Computed values

crystal & symmetry & case & functional & remark & result \\
\hline
LiMnN & Pmn21, no. 31 & in the unit cell of LiFeN & r2SCAN & - & calculated VBM–CBM gap 0.00 eV \\
Y3ScIn4 & Im-3m, no. 229 & - & LDA & doubtful: it includes the strain energy of another functional's geometry & heat of formation -0.53 eV per atom \\
Mn5Co3B8 & Cm & - & PET-OMat-S (machine-learned potential) & - & shear modulus (VRH average) 150.0 GPa; VRH Young's modulus 373.4 GPa; VRH Poisson's ratio 0.245; longitudinal sound velocity vl (polycrystalline) 8.043 km s⁻¹; transverse wave speed cT in a polycrystalline solid 4.676 km s⁻¹; θD^el 767.9 K \\
Ru4CoAu4 & I4/mmm & -2.4% biaxial strain in the (100) plane & r2SCAN & - & density of states N(E) averaged over approximately EF ± 0.2 eV 0.789 states/eV per atom; DOS spin polarization near EF -18.26 %; maximum site-projected spin moment 2.187 μ_B \\